Calculated properties

Sc3TiPt12 (P4/mmm) by DFT-r2SCAN -> shear modulus 103 GPa, E-modulus 269 GPa, ν 0.30, density 16.8 g/cm3, bulk modulus under hydrostatic loading 228 GPa, universal elastic anisotropy (A_U) 0.24
Ag6TaVSe8 (P-4m2, #115) by r2SCAN+rVV10 -> shear modulus 8.5 GPa, E-modulus 22.9 GPa, ν 0.34, density 5.48 g/cm3, bulk modulus under hydrostatic loading 23.9 GPa, universal elastic anisotropy (A_U) 2.0
CaHf(AsO4)2 (C2/m, #12) by DFT-r2SCAN -> shear modulus 41.5 GPa, E-modulus 102 GPa, ν 0.23, density 4.90 g/cm3, bulk modulus under hydrostatic loading 51.8 GPa, universal elastic anisotropy (A_U) 1.4
Sr2ZrTe4 (Pbam, #55) by r2SCAN+rVV10 -> shear modulus 18.6 GPa, E-modulus 48.0 GPa, ν 0.29, density 5.28 g/cm3, bulk modulus under hydrostatic loading 37.8 GPa, universal elastic anisotropy (A_U) 0.54
C2H4K2N2O5 (P2_1/c, #14) by r2SCAN+rVV10 -> shear modulus 9.2 GPa, E-modulus 24.5 GPa, ν 0.34, density 2.08 g/cm3, bulk modulus under hydrostatic loading 24.1 GPa, universal elastic anisotropy (A_U) 1.8
C2H10GaN (C2/c, #15) by r2SCAN+rVV10 -> shear modulus 4.8 GPa, E-modulus 12.0 GPa, ν 0.26, density 1.56 g/cm3, bulk modulus under hydrostatic loading 8.3 GPa, universal elastic anisotropy (A_U) 0.59
PdPt6Sn (P4/mmm, #123) by DFT-r2SCAN -> shear modulus 49.9 GPa, E-modulus 140 GPa, ν 0.40, density 18.4 g/cm3, bulk modulus under hydrostatic loading 236 GPa, universal elastic anisotropy (A_U) 0.30
Y2Ni3PdAs4 (P-4m2) by DFT-r2SCAN -> shear modulus 43.1 GPa, E-modulus 117 GPa, ν 0.35, density 7.62 g/cm3, bulk modulus under hydrostatic loading 131 GPa, universal elastic anisotropy (A_U) 0.13